Simulation summary

- cubic SnCo2Mn (space group Fm-3m, No. 225), uniaxial [110] strain of +3%: r2SCAN+rVV10 density of states within about 0.2 eV of the Fermi level 0.448 states/eV per atom, mean Fermi velocity 4.732 10⁵ m/s, spin polarisation near the Fermi level 15.28 %, largest spin moment on one atom 3.464 μB, energy relative to the unstrained cell 8.774 meV/atom, uniaxial stress, positive in tension 7.215 GPa; vs experiment: unstrained SnCo2Mn (L2_1, Fm-3m): ordered moment 3.6 μB (for Mn)
- rhombohedral La2SbTe (space group R-3m, No. 166): WC density of states within about 0.2 eV of the Fermi level 0.500 states/eV per atom, mean Fermi velocity 5.476 10⁵ m/s
- tetragonal Ru2TaMg (space group P4/mmm, No. 123): r2SCAN+SOC density of states within about 0.2 eV of the Fermi level 0.528 states/eV per atom
- BaCo2Si2 (space group I4/mmm): WC density of states within about 0.2 eV of the Fermi level 0.365 states/eV per atom
- trigonal SnTe2 (space group P-3m1, No. 164): r2SCAN+rVV10 density of states within about 0.2 eV of the Fermi level 0.509 states/eV per atom
- hexagonal Rh (space group P63/mmc, No. 194), (0001)-plane biaxial strain: -2%: LDA density of states within about 0.2 eV of the Fermi level 1.333 states/eV per atom, energy relative to the unstrained cell 22.00 meV/atom, mean in-plane stress, positive in tension -14.27 GPa
- trigonal Ga2Ir2YMg (space group P-3m1, No. 164): revTPSS density of states within about 0.2 eV of the Fermi level 0.282 states/eV per atom
- orthorhombic Sc2SiGe (space group Amm2, No. 38), sheared by +2.25% between the [010] and [001] axes: OFR2 density of states within about 0.2 eV of the Fermi level 0.495 states/eV per atom, mean Fermi velocity 4.459 10⁵ m/s, energy relative to the unstrained cell 1.807 meV/atom, shear stress 1.400 GPa